DFT results

bare Ru(0001), reaction Hf(NMe2)4 → Hf(NMe2)3* + NMe2* (Hf(NMe2)4 = tetrakis(dimethylamido)hafnium) at a full inhibitor layer of phenol (bound by phenol → C6H5O* + ½ H2; 2.5 per nm²), less one molecule per cell,, 1.57 nm² cell | r²SCAN+rVV10 (remark: the inhibitors move aside, over an unknown barrier) | Bader charge of the reacting Hf atom at the transition state 2.38 e | Bader charge of the reacting N atom at the transition state -1.09 e
θ-TaN(0001) bearing a full NH overlayer in the N sites of the following layer, reaction N-H* + MoO2Cl2 → N-MoO2Cl* + HCl, 0.89 nm² supercell, gas pressure 10 Pa | transition-state theory on rev-vdW-DF2//r²SCAN+rVV10 (remark: this method missed its lab check on sticking probabilities; a structure isn't fully relaxed; its electronic state is in doubt; with estimated vibrations) | log10 of the reverse rate constant in s⁻¹ (250 °C) -1.2